| formula | case | method | remark | Ec (intrinsic, max. path slope, forward) [MV/cm] | ideal coercive field from the steepest point of the switching energy profile, backward [MV/cm] |
|---|---|---|---|---|---|
| polar orthorhombic (Pca21) HfO2 with Sc on 6.25% of the cation sites and compensating vacancies on 1.56% of the O sites | (111) film at +1% biaxial strain, one quasi-random Hf30Sc2O63 cell, uniform polarization reversal with the polar and spacer layers swapping roles | GGA-PBEsol | the same calculation in r2SCAN+rVV10 missed its lab check; another path to the same state is lower; real films switch at far lower fields | 17.0 | 15.6 |
| Ge-substituted wurtzite ZnO (cation-site fraction 4.17%) with compensating cation vacancies (cation-site fraction 4.17%) | σ = 0, Zn44Ge2O48 SQS (one configuration), homogeneous P reversal, wurtzite → h-BN-like → inverted wurtzite | r²SCAN | the same calculation in r2SCAN+rVV10 missed its lab check; real films switch at far lower fields | 16.3 | 16.3 |
| polar orthorhombic (Pca21) Hf0.5Zr0.5O2 with Er on 6.25% of the cation sites and compensating vacancies on 1.56% of the O sites | (001) film at -2% biaxial strain, one quasi-random Hf15Zr15Er2O63 cell, uniform polarization reversal with oxygen crossing the cation planes, through Pbcm | r²SCAN | the same calculation in r2SCAN+rVV10 missed its lab check; real films switch at far lower fields | 19.0 | 18.2 |
| Sc,W-codoped polar orthorhombic Hf0.5Zr0.5O2 (Pca2₁) with 12.5% Sc and 6.25% W on the cation sites | zero stress, one Hf13Zr13Sc4W2O64 SQS supercell, coherent switching path through the t-phase | r²SCAN+rVV10 | this method missed its lab check; the tetragonal structure is distorted; real films switch at far lower fields | 13.3 | 10.2 |
| polar orthorhombic (Pca21) HfO2 with Mg on 3.12% of the cation sites and Mo on 3.12% of the cation sites | stress-free, one quasi-random Hf30MgMoO64 cell, uniform polarization reversal with oxygen crossing the cation planes, through Pbcm | r²SCAN+rVV10 | this method missed its lab check; real films switch at far lower fields | 17.8 | 17.8 |
| polar Pca2₁ phase of Hf0.5Zr0.5O2 with 6.25 cat.% Lu and compensating vacancies on 1.56% of O sites | -2% biaxially strained (001) film, disorder represented by a single Hf15Zr15Lu2O63 SQS, concerted polarization flip via Pbcm as the oxygens pass between cations from one side of their plane to the other | GGA-PBEsol | the same calculation in r2SCAN+rVV10 missed its lab check; real films switch at far lower fields | 19.7 | 18.7 |
| Si,Sn-codoped polar orthorhombic HfO2 (Pca2₁) with 3.12% Si and 3.12% Sn on the cation sites | zero stress, one Hf30SiSnO64 SQS supercell, coherent switching path through the t-phase | LDA | the same calculation in r2SCAN+rVV10 missed its lab check; the tetragonal structure is distorted; real films switch at far lower fields | 16.5 | 17.3 |
| Y,H-codoped polar orthorhombic ZrO2 (Pca2₁) with Y on 6.25% of cation sites and H on 3.12% of anion sites | zero stress, one Zr30Y2O62H2 SQS supercell, coherent switching path through the t-phase | r²SCAN | the same calculation in r2SCAN+rVV10 missed its lab check; real films switch at far lower fields | 8.3 | 7.1 |
| polar Pca2₁ phase of Hf0.5Zr0.5O2 with 3.12 cat.% Sr and compensating vacancies on 1.56% of O sites | film orientation (001), biaxial strain -3%, one Zr16Hf15SrO63 SQS, switching path: uniform, via tetragonal | r²SCAN | the same calculation in r2SCAN+rVV10 missed its lab check; real films switch at far lower fields | 11.6 | 6.6 |